Crystal & Case & Theory & Remark & Result \\
\hline
oxygen interstitial close to the amorphous Al2O3/amorphous InGaZnO4 interface & d = 2.3 Å from interface 1 into a-InGaZnO4, bonding: 2 O (q = +2), 2 Ga + 1 Zn (q = -2) & r²SCAN & one site in one model; a metastable level in HSE06; the glass itself may hold the carrier; includes a wider rearrangement of the stack; the defect moves or rebonds away from this site; not converged with the cell's size; the same calculation in HSE06 missed its lab check & transition level above valence band of amorphous InGaZnO4 (-1/-2) 0.79 eV \\
interstitial H near the interface of a-SiO2 on a-InGaZnO4 (interface model 2) & d = 0.1 Å from interface 1 into a-InGaZnO4, bonding: 1 O (q = +1), 1 In + 1 Zn (q = -1) & HISS & one site in one model; one charge is only metastable; the glass itself may hold the carrier; the same calculation in HSE06 missed its lab check & transition level above valence band of amorphous InGaZnO4 (+1/-1) 3.82 eV \\